Within PBEsol0, TiAuAl in F-43m, No. 216 is found to have a computed band gap Eg of 1.79 eV.